DFT results

## single O adatom on the Rh(100) surface
r2SCAN+rVV10 results
remark: the program warned about an electronic state
shortest adatom–Rh bond length at the saddle point of the hop with the lowest activation energy: 1.89 Å
height h at the TS of the most favorable hop, above the top atom of the clean surface: 1.32 Å
Bader charge in the transition state (TS) of the easiest hop: -0.76 e
absolute Hirshfeld spin moment of the adatom at the saddle point of the easiest hop: 0.00 Bohr magnetons